PbHf2SiO8 [Pm] was studied in r2SCAN, where its mean distance from the Pb site to its 6 nearest neighbours equals 2.149 Å.

Pb5S2Se3 [C2/m] was studied in r2SCAN, where its mean distance from the Pb site to its 6 nearest neighbours equals 3.049 Å.

PbVN2F2 [Pm] was studied in PBEsol, where its mean distance from the Pb site to its 6 nearest neighbours equals 2.378 Å.

Pb2SiGeO8 [Pm] was studied in PBE, where its mean distance from the Pb site to its 6 nearest neighbours equals 2.171 Å.